Calculated properties

When PtSeSO8 [Cm] (-1.6% biaxial strain in the (010) plane) is calculated with HISS, the theoretical Eg is 4.64 eV.

We ran DD-PBE0 on Mg₂Se₃TeZn₂ [Cm] and found that its theoretical Eg is 2.22 eV.

When 2H-tungsten disulfide ([0001]–[11-20] shear strain: +2.4%) is calculated with HLE17, the theoretical Eg is 1.21 eV. As measured, unstrained WS2 (2H, P63/mmc) has a band gap of 1.3 eV (indirect).

We ran DFT-HSE06 on MoPt [Pmma] ((010) biaxial strain, ε = -0.8%) and found that its theoretical Eg is 0.00 eV.

We ran HSEsol on BaC₂MgO₆ [R-3] (with the lattice vectors of SrMgC₂O₆) and found that its theoretical Eg is 6.19 eV.

When Ba₃Hf₂O₇ [I4/mmm] (+1.5% biaxial (100) strain at constant perpendicular cell length) is calculated with B3PW91, the theoretical Eg is 5.38 eV.

We ran DFT-r2SCAN on LaSc2NC2 [P-3m1] and found that its theoretical Eg is 0.00 eV.

When Cl₆K₂RbSc [R-3] (ε_[11-20] = +1.5%, uniaxial) is calculated with DFT-HSE06, the theoretical Eg is 5.84 eV.

When C₄HfNb₂Ta [P3m1] is calculated with DFT-HSE06, the theoretical Eg is 0.00 eV.

We ran DFT-HSE06 on RhCu3 [P-6m2] and found that its theoretical Eg is 0.00 eV.

When MoNiTi₂ [Cmmm] is calculated with DFT-HSE06, the theoretical Eg is 0.00 eV.

When α-quartz germanium dioxide [P3₁21] ([1-100]–[11-20] shear strain: +4.5%) is calculated with DFT-r2SCAN, the theoretical Eg is 4.17 eV. In experiments on unstrained GeO2 (hexagonal, quartz type, P3121), the band gap is 6.6 eV.